## rhombohedral Mg3InGaO6 (space group No. 160)
r2SCAN results
calculated density: 4.55 g/cm3
formation energy with respect to competing phases: 54 meV/atom
cohesion energy: 4.96 eV/atom

## orthorhombic Co2RhPt (space group No. 63)
r2SCAN results
formation energy per atom: -0.10 eV/atom

## cubic Nb15TcC16 (space group No. 229)
r2SCAN results
elastic shear modulus: 208 GPa
tensile modulus: 512 GPa

## Mg2PdAu5Zn2Al2 (space group P-3m1), (10-10) surface
r2SCAN results
surface energy γ: 1.01 J/m²

## Heusler Ni2HfGa
r2SCAN results
calculated density: 11.15 g/cm3
formation energy with respect to competing phases: 55 meV/atom
cohesion energy: 5.20 eV/atom
density of states at the Fermi level: 0.68 per eV per atom

## CuMg7Hg23BS32 (space group Cm)
HSEsol results
calculated energy band gap: 1.03 eV

## tetragonal SrCa2SiO5 (space group No. 140)
r2SCAN results
formation energy per atom: -3.27 eV/atom

## BaPt4Sb6 (space group R-3)
r2SCAN+rVV10 results
formation energy per atom: -0.69 eV/atom

## Pb2PtSn3O12 (space group Cmmm)
r2SCAN+rVV10 results
calculated density: 8.60 g/cm3
cohesion energy: 4.58 eV/atom

## rhombohedral AgCrSe2 (space group No. 160), elements: metals
r2SCAN results
ΔE for the lowest-energy site swap of two unlike atoms: 2.04 eV

## Zn8P2SeS3Br2 (space group P-4)
HSE06 results
calculated fundamental gap including spin–orbit effects: 2.68 eV
calculated density: 4.31 g/cm3
formation energy with respect to competing phases: 16 meV/atom

## rhombohedral Li2CaZr2N4 (space group No. 166)
r2SCAN results
cell volume per atom: 11.5 Å³/atom

## tetragonal NbZnAl2 (space group No. 123), (111)-oriented surface
r2SCAN results
surface energy γ: 1.26 J/m²

## tetragonal Fe6Co4AuGa (space group No. 123)
r2SCAN results
maximum magnetic moment on an individual atom: 3.15 Bohr magnetons
saturation magnetization: 0.00 T
magnitude of the spin polarization at the Fermi level: 0.00 %
energy advantage of parallel spin alignment over the best alternative arrangement: -4 meV per magnetic atom

## trigonal PbCd7Cl12F6 (space group No. 149)
r2SCAN results
elastic shear modulus: 8 GPa
tensile modulus: 20 GPa

## monoclinic CsIn2Te4 (space group No. 12)
r2SCAN+rVV10 results
calculated density: 5.31 g/cm3
formation energy with respect to competing phases: 52 meV/atom
cohesion energy: 2.92 eV/atom

## orthorhombic UOs2SiC (space group No. 63)
r2SCAN results
cell volume per atom: 15.3 Å³/atom

## BaAl4 (space group I4/mmm)
r2SCAN results
elastic shear modulus: 37 GPa
tensile modulus: 91 GPa

## trigonal ScHfRe3Al (space group No. 164)
r2SCAN results
cell volume per atom: 17.0 Å³/atom

## alpha-Al2O3, (0001)-oriented surface
r2SCAN+U results
ionization potential (IP): 6.63 eV

## Cs2GeCl4 (space group P21212)
HSE06 results
calculated minimum vertical gap between the valence and conduction bands: 4.76 eV
calculated fundamental gap including spin–orbit effects: 4.33 eV

## IrSn3 (space group Cmce), (401) surface
r2SCAN results
work function φ: 4.52 eV

## tetragonal Sr2AgSF3 (space group No. 129)
r2SCAN results
cell volume per atom: 17.7 Å³/atom

## orthorhombic CsMgWN3 (space group No. 20)
r2SCAN results
cell volume per atom: 22.9 Å³/atom

## LiZr3Pd2N (space group P4/mmm)
r2SCAN results
calculated density: 7.53 g/cm3
formation energy with respect to competing phases: 41 meV/atom
cohesion energy: 5.44 eV/atom
density of states at the Fermi level: 0.41 per eV per atom

## KNaTiGeO5 (space group Cmme)
r2SCAN results
cell volume per atom: 13.9 Å³/atom

## orthorhombic AuTaWO6 (space group No. 20)
r2SCAN results
formation energy per atom: -2.19 eV/atom

## tetragonal MgIr2Be2 (space group No. 127)
r2SCAN results
calculated density: 12.07 g/cm3
formation energy with respect to competing phases: -55 meV/atom
cohesion energy: 5.29 eV/atom
density of states at the Fermi level: 0.19 per eV per atom

## triclinic CuIn2Al2F15 (space group No. 2)
r2SCAN+rVV10 results
maximum magnetic moment on an individual atom: 1.21 Bohr magnetons
energy advantage of parallel spin alignment over the best alternative arrangement: -57 meV per magnetic atom

## orthorhombic CaPd2Ga2 (space group No. 70), (100)-oriented surface
r2SCAN results
surface energy γ: 0.91 J/m²

## Al2WO6 (space group P-31m)
r2SCAN results
calculated energy band gap: 2.81 eV

## monoclinic SiOS (space group No. 5)
r2SCAN results
compression modulus: 13 GPa